{"compound": "tetragonal aluminum antimonide (AlSb)", "space_group": "P-421m, #113", "system": "(102) face", "method": "r²SCAN+rVV10", "ionization potential [eV]": 5.10, "experiment": "AlSb (F-43m): ionisation energy = 5.2 eV"}
{"compound": "tetragonal Cs4VSe4(112) slab", "space_group": "I41/acd, #142", "method": "DFT-r2SCAN", "ionization potential [eV]": 2.13}
{"compound": "tetragonal AlBN2(102) slab", "space_group": "I-42d, #122", "method": "DFT-r2SCAN", "ionization potential [eV]": 5.72}
{"compound": "Zr3N4", "space_group": "Pnma", "system": "(100) surface", "method": "DFT-r2SCAN", "ionization potential [eV]": 5.69}
{"compound": "hexagonal KTaO2(0001) slab", "space_group": "P63/mmc, #194", "method": "DFT-r2SCAN", "ionization potential [eV]": 2.74}
{"compound": "Ga3P2Se", "space_group": "P-3m1", "system": "(0001) surface", "method": "r²SCAN+rVV10", "ionization potential [eV]": 4.45}
{"compound": "monoclinic LaSeS(102) slab", "space_group": "P21/c, #14", "method": "DFT-r2SCAN", "ionization potential [eV]": 5.45}
{"compound": "CaZn3O4", "space_group": "Pmn21", "system": "(010) surface", "method": "DFT-r2SCAN", "ionization potential [eV]": 4.47}
{"compound": "Al2Ti2SnSi2O13", "space_group": "P312", "system": "(11-20) surface", "method": "DFT-r2SCAN", "ionization potential [eV]": 8.17}
{"compound": "KIO3", "space_group": "R3c", "system": "(11-20) surface", "method": "DFT-r2SCAN", "ionization potential [eV]": 6.27}
{"compound": "tetragonal HgBeTe2(102) slab", "space_group": "I-42d, #122", "method": "r²SCAN+rVV10", "ionization potential [eV]": 5.36}
{"compound": "spinel nickel germanate(100) slab", "method": "r²SCAN+U", "ionization potential [eV]": 6.97}
{"compound": "monoclinic NaCa2Zn4N4F(001) slab", "space_group": "P21/m, #11", "method": "DFT-r2SCAN", "ionization potential [eV]": 3.33}
{"compound": "AuScS2", "space_group": "Pnma", "system": "(100) surface", "method": "DFT-r2SCAN", "ionization potential [eV]": 6.37}
{"compound": "Sr3Al2O6", "space_group": "P21212", "system": "(100) surface", "method": "DFT-r2SCAN", "ionization potential [eV]": 3.86}
{"compound": "triclinic Sb4O4BrF3(100) slab", "space_group": "P-1, #2", "method": "r²SCAN+rVV10", "ionization potential [eV]": 7.41}